DFT results

When MoCl5 adsorbed on a full inhibitor layer of aniline (bound by aniline → C6H6N* + ½ H2; 3.9 per nm²) on bare Cu(100) (1.01 nm² cell, gas at 10 Pa) is calculated with transition-state theory on optB88-vdW//r²SCAN+rVV10 (remark: not checked against measurements; it binds more strongly between the inhibitors; rates may be too high at low temperature; the adsorbed precursor is ionized, so this holds only at about one per cell; with estimated vibrations), the log10 θ_mol,eq (fractional, non-reactive) at 400 °C is -4.5.
We ran transition-state theory on r²SCAN+rVV10 on Mo(CO)6 adsorbed on a full inhibitor layer of benzotriazole (bound by benzotriazole → C6H4N3* + ½ H2; 5.0 per nm²), less one molecule per cell, on bare TiN(100) (1.78 nm² cell, gas at 10 Pa) (remark: not checked against measurements; with estimated vibrations) and found that its log10 θ_mol,eq (fractional, non-reactive) at 250 °C is -9.6.
When HfCl4 adsorbed on a full inhibitor layer of octylphosphonic acid (bound by OctPO3H2 → PC8H18O3* + ½ H2; 5.4 per nm²) on clean W(110) (at a gas pressure of 10 Pa, in a 1.48 nm² simulation cell) is calculated with transition-state theory on r²SCAN+rVV10 (remark: not checked against measurements; with estimated vibrations), the log10 θ_mol,eq (fractional, non-reactive) at 250 °C is -8.9.
When (cyclopentadienyl)trimethoxohafnium adsorbed on a full inhibitor layer of (dimethylamino)trimethylsilane (bound by SiMe3(NMe2) + H* → SiC3H9* + C2H7N; 2.5 per nm²), less one molecule per cell, on amorphous HfO2 with 6.7 OH per nm² (1.19 nm² cell, gas at 10 Pa) is calculated with transition-state theory on r²SCAN+rVV10 (remark: not checked against measurements; one patch of a glass that a learned potential made; with estimated vibrations), the log10 θ_mol,eq (fractional, non-reactive) at 250 °C is -3.9.
We ran transition-state theory on HSE06-D3(BJ)//r²SCAN+rVV10 on dicarbonyl(cyclopentadienyl)cobalt adsorbed on a full inhibitor layer of (dimethylamino)trimethylsilane (bound by SiMe3(NMe2) + H* → SiC3H9* + C2H7N; 2.8 per nm²), less one molecule per cell, on OH-terminated amorphous SiO2 (4.1 OH nm⁻²) (at a gas pressure of 10 Pa, in a 1.45 nm² simulation cell) (remark: not checked against measurements; one patch of a glass that a learned potential made; the slab has a lower form; with estimated vibrations) and found that its log10 θ_mol,eq (fractional, non-reactive) at 250 °C is -7.5.
We ran transition-state theory on optB88-vdW//r²SCAN+rVV10 on AlCl3 adsorbed on clean Mo(110) (at a gas pressure of 10 Pa, in a 1.12 nm² simulation cell) (remark: not checked against measurements) and found that its log10 θ_mol,eq (fractional, non-reactive) at 250 °C is 0.0.
We ran transition-state theory on optB88-vdW//r²SCAN+rVV10 on bis(acetylacetonato)dicarbonylruthenium adsorbed on a full inhibitor layer of acetic acid (bound by AcOH → C2H3O2* + ½ H2; 7.6 per nm²) on clean Ru(0001) (at a gas pressure of 10 Pa, in a 1.57 nm² simulation cell) (remark: not checked against measurements; with estimated vibrations) and found that its log10 θ_mol,eq (fractional, non-reactive) at 250 °C is -8.9.